Computed values

AgK2Pu2S6 (space group C2/m, no. 12) | r2SCAN+rVV10 | absolute value of the spin moment μS at the Ag site (SOC included) 0.16 μB | absolute value of the spin moment μS at the Pu site (SOC included) 3.76 μB | absolute value of the spin moment μS at the S site (SOC included) 0.17 μB | net spin moment μS from a spin-orbit calculation 6.74 μB per formula unit
YbIrO3 (space group Cmcm) | r2SCAN | absolute value of the spin moment μS at the Yb site (SOC included) 0.62 μB | absolute value of the spin moment μS at the Ir site (SOC included) 0.11 μB | net spin moment μS from a spin-orbit calculation 0.85 μB per formula unit
CrPt6V (space group P4/mmm, no. 123) | r2SCAN | absolute value of the spin moment μS at the V site (SOC included) 1.41 μB | absolute value of the spin moment μS at the Cr site (SOC included) 3.26 μB | absolute value of the spin moment μS at the Pt site (SOC included) 0.12 μB | net spin moment μS from a spin-orbit calculation 4.16 μB per formula unit
Ba10CuZn4W5O30 (space group C2/m) | r2SCAN | absolute value of the spin moment μS at the Cu site (SOC included) 0.70 μB | net spin moment μS from a spin-orbit calculation 1.00 μB per formula unit